DFT results

[LDA on r2SCAN+rVV10 geometries] freestanding (101)-oriented tetragonal Hf0.5Zr0.5O2 (P42/nmc) thin film with a thickness of 6 cation layers, indexing cell 3.6 × 3.6 × 5.2 Å, Hf–Zr alternating-plane order, bare faces, 1 Be-for-Hf and 1 O vacancy per 45 Å² cell, dopants in the surface cation layer (remark: not checked against measurements; the doped film is only metastable): solution energy (taking up wurtzite BeO and giving off monoclinic HfO2) = 1.108 eV per Be, change on doping in the vacuum-level step (face near the dopants minus far face) = -0.10 eV